Q: What does HSE06 give for the (11-20) SrSbAsO6 surface (P312) (5.1 Å film)?
A: The ionization potential is 7.47 eV.

Q: What does mBEEF give for a neutral In-on-Ga antisite in YIrInGa4 (P4/mmm) (28-atom cell)?
A: The average DOS within approximately ±0.4 eV of the Fermi level is 0.287 states/eV per atom.

Q: What does HSE06 give for Zr2Rh2In (P4/mbm)?
A: The average DOS within approximately ±0.4 eV of the Fermi level is 0.509 states/eV per atom.

Q: What does AM05 give for GaIn7S8 (Pm) (remark: doubtful: it includes the strain energy of another functional's geometry)?
A: The formation energy per atom is -0.47 eV/atom.

Task: estimate the r2SCAN result for a neutral titanium-site vacancy in Ti2NbBa3O9 (P-3m1) (30-atom cell).
Answer: average displacement of first-nearest-neighbor atoms away from the defect site 0.175 Å and maximum host-atom displacement Δr_max 0.205 Å

Q: What does PBEsol give for Ta3Te4 (P6_3/m)?
A: The average DOS within approximately ±0.4 eV of the Fermi level is 0.387 states/eV per atom.

Q: What does HSE06 give for a free-standing 2D crystal of SnWS4 (Cm) (4 layers)?
A: The calculated band-gap energy is 0.00 eV.

Q: What does PBEsol give for a silicon-for-aluminum substitution (site 1 of 2) in Al2Cu2Pd2ZrHf (P-4m2) (1 in 8)?
A: The average DOS within approximately ±0.4 eV of the Fermi level is 0.362 states/eV per atom.

Q: What does r2SCAN give for neutral interstitial arsenic in In6N5As (P31m) (36-atom cell, from the pure elements)?
A: The E_form is 3.66 eV.

Task: estimate the PBEsol result for the (010) MoNb2HfC4 surface (C2/m) (7.9 Å film).
Answer: average DOS within approximately ±0.2 eV of the Fermi level 0.528 states/eV per atom

Q: What does PET-OMat-S (machine-learned potential) give for the (100) CoHf3Ge2 surface (Pnma) (5.3 Å film)?
A: The specific surface energy is 1.66 J m-2.

Task: estimate the HSE06+D3(BJ) result for an arsenic-for-sulfur substitution (site 2 of 5) in Sn2Hf2S5Se3 (Pm) (1 in 10).
Answer: calculated largest gap near EF 0.641 eV and calculated HOMO-LUMO energy gap ΔEHL 0.000 eV

Task: estimate the PET-OMAD-S (machine-learned potential) result for WMoBa3O9 (R3c).
Answer: shear sound speed (polycrystalline) 2.013 km/s and Debye temperature from elastic constants 275.8 K

Task: estimate the r2SCAN result for the (010) BiLaO2Se surface (P2_1/m) (8.1 Å film).
Answer: ionization potential 4.39 eV

When ZnWO4 (P2/c) is measured, the formation enthalpy is -293 kcal/mol (298 K).
Q: What does PBEsol give for zinc tungsten oxide (I4_1/a)?
A: The formation energy per atom is -1.86 eV/atom.

Q: What does r2SCAN give for the (11-20) Cu3AgNi surface (R3m) (3.9 Å film)?
A: The largest atomic spin magnetic moment is 0.795 Bohr magnetons.

Q: What does rVV10 give for a bismuth-for-tungsten substitution (site 1 of 3) in W2SeTe3 (P-6m2) (1 in 12) (remark: doubtful: the moment doesn't fit the electron count, so bands are partly filled on this k-mesh)?
A: The net spin magnetic moment per cell is 0.647 Bohr magnetons and the largest atomic spin magnetic moment is 0.202 Bohr magnetons.

Q: What does PBEsol give for a neutral nickel-site vacancy (next to 3 Ag and 8 In) in In9Ag3Ni2Pd (P3m1) (45-atom cell)?
A: The average DOS within approximately ±0.4 eV of the Fermi level is 0.320 states/eV per atom.

Task: estimate the HISS result for the (001) Zn2Ag2Au3 surface (C2/m) (6.3 Å film) (remark: doubtful).
Answer: average DOS within approximately ±0.2 eV of the Fermi level 0.339 states/eV per atom

Q: What does OFR2 give for Al5Cu4Ru (Cm)?
A: The average DOS within approximately ±0.4 eV of the Fermi level is 0.325 states/eV per atom.

Task: estimate the BEEF-vdW result for Mo4Sc3 (I4/mmm) (remark: doubtful: it includes the strain energy of another functional's geometry).
Answer: formation energy per atom 0.01 eV/atom

Task: estimate the PBEsol result for the (010) Hg3S2Se surface (Cc) (6.3 Å film).
Answer: specific surface energy 0.25 J m-2

Task: estimate the r2SCAN result for Ga10Ru4CaSr (C2/m).
Answer: Sr–neighbour distance averaged over the 20 closest atoms 3.529 Å and Ca–neighbour distance averaged over the 20 closest atoms 3.537 Å

Task: estimate the HSE06 result for In substituting for Ga in Mg6ZnGa (Amm2) (1 in 8).
Answer: ΔE_sub -0.07 eV

Q: What does r²SCAN+SOC give for a tin-for-aluminum substitution in Al2GaCuRh2Hf3 (Cm) (1 in 6) (remark: doubtful: the average over energy may be far from the value at the Fermi level itself, and can even change the other way)?
A: The average DOS within approximately ±0.4 eV of the Fermi level is 0.319 states/eV per atom.

Task: estimate the BLYP result for the (11-20) NiPdF2 surface (R-3m) (8.6 Å film).
Answer: average DOS within approximately ±0.2 eV of the Fermi level 0.818 states/eV per atom, spin polarisation in the vicinity of the Fermi level -69.89 % and largest atomic spin magnetic moment 1.509 Bohr magnetons

Q: What does PBEsol give for a neutral zirconium-on-hafnium antisite (site 1 of 2) in ZrHf2Al4C6 (R3m) (52-atom cell)?
A: The average DOS within approximately ±0.4 eV of the Fermi level is 0.139 states/eV per atom.

Task: estimate the r2SCAN result for the (010) ZnPb3STe3 surface (Amm2) (11.8 Å film).
Answer: electron affinity χ 3.61 eV

Q: What does PET-MAD-S 1.6 (machine-learned potential) give for Cl substituting for F (5-fold site) in Fr4TlF5 (I4) (1 in 15)?
A: The ΔE_sub is 1.74 eV.

Q: What does PBEsol give for a neutral nickel-on-silver antisite in Ni2AgIO6 (R3) (40-atom cell) (remark: doubtful)?
A: The net spin magnetic moment per cell is 9.001 Bohr magnetons and the largest atomic spin magnetic moment is 1.475 Bohr magnetons.

Task: estimate the HSE06+D3(BJ) result for In6TeS2Se3 (Cm).
Answer: conduction-band effective mass 0.14 m₀

When undoped SnCl2 (Pnma) is measured, the band gap is 3.9 eV.
Q: What does HSE06 give for a neutral Sn interstitial in SnCl2 (C2/m) (27-atom cell)?
A: The calculated largest gap near EF is 1.862 eV and the calculated HOMO-LUMO energy gap ΔEHL is 1.862 eV.